Calculated properties

| formula | symmetry | case | theory | remark | ω_max(Γ) [cm⁻¹] |
|---|---|---|---|---|---|
| monoclinic Ta3CoBi | P21/m | - | PBEsol | without LO-TO splitting | 336 |
| tetragonal LaZnGa2Al4 | P4/mmm | - | PBEsol | without LO-TO splitting | 342 |
| hexagonal PbSi4O9 | P-6c2 | - | SevenNet-l3i5 (machine-learned potential) | without LO-TO splitting | 1123 |
| orthorhombic YScInN3 | Imm2 | - | PET-OMAD-S+D3(BJ) (machine-learned potential) | without LO-TO splitting | 551 |
| Zr4NiPdGe2Si2 | Cm | - | PET-OMat-S (machine-learned potential) | without LO-TO splitting | 386 |
| monoclinic ZnCd4Se2Te3 | Cm | - | PET-MAD-S 1.6 (machine-learned potential) | without LO-TO splitting | 198 |
| monoclinic Fe2Co3Pd4 | C2/m | - | EAM (force field) | without LO-TO splitting | 247 |
| Nb5W4 | I4/mmm | - | MACE-MPA-0 (machine-learned potential) | without LO-TO splitting | 236 |
| KAlSe2 | I-42d | - | PBEsol | without LO-TO splitting | 376 |
| Be2Zn3SSe4 | R3m | - | MACE-MPA-0 (machine-learned potential) | without LO-TO splitting | 536 |
| orthorhombic Fe3GaN | Cmcm | - | MACE-MPA-0 (machine-learned potential) | without LO-TO splitting | 423 |
| tetragonal CrFe5In2 | I4/mmm | - | PBEsol | without LO-TO splitting | 273 |
| tetragonal MgCo2B2 | I4/mmm | - | r²SCAN | without LO-TO splitting | 579 |
| monoclinic Ru4NiSi5 | C2/m | - | PBEsol | without LO-TO splitting | 355 |
| Ga2AlAs3 | I-4m2 | +1.2% biaxial strain in the (001) plane | PET-OMat-S (machine-learned potential) | without LO-TO splitting | 357 |
| NbBi6O12 | R-3 | - | SevenNet-l3i5 (machine-learned potential) | without LO-TO splitting | 720 |
| orthorhombic YZr2Ge4 | Immm | - | PET-OMAD-S (machine-learned potential) | without LO-TO splitting | 247 |
| C4H3BrN2 | P21/c | - | HSE06+D3(BJ) | without LO-TO splitting | 3198 |
| tetragonal MgBeZn2Se4 | I-42m | - | MACE-MPA-0 (machine-learned potential) | without LO-TO splitting | 451 |
| KNaCeCl6 | Cm | - | MACE-MPA-0 (machine-learned potential) | without LO-TO splitting | 271 |
| cubic Ni2SiGe | Fm-3m | - | MACE-MPA-0 (machine-learned potential) | without LO-TO splitting | 216 |
| Hf4CO2N | P4/mmm | - | MACE-MPA-0 (machine-learned potential) | without LO-TO splitting | 509 |
| orthorhombic Pt5Cu3 | Cmmm | - | PBEsol | without LO-TO splitting | 223 |
| C22H18O2 | P-1 | at 1 GPa | rVV10 | without LO-TO splitting | 3165 |
| BaSrHgSi | F-43m | - | BEEF-vdW | without LO-TO splitting | 138 |
| tetragonal Mg4Au3Sb | I4/mmm | - | r²SCAN | without LO-TO splitting | 290 |
| monoclinic YAgAl | C2/m | - | PET-OMat-S (machine-learned potential) | without LO-TO splitting | 318 |
| tetragonal Ru5Au | P4/mmm | - | PBEsol | without LO-TO splitting | 236 |
| orthorhombic Mn6Al5Ge | Cmmm | - | PET-OMat-S (machine-learned potential) | without LO-TO splitting | 372 |
| GeH3Cl | Cmc21 | - | HSE06+D3 | without LO-TO splitting | 2218 |
| triclinic C18H16N2O4 | P-1 | - | rVV10 | without LO-TO splitting | 3122 |
| monoclinic K2PbHfSe4 | P2/m | - | PET-OMat-S (machine-learned potential) | without LO-TO splitting | 175 |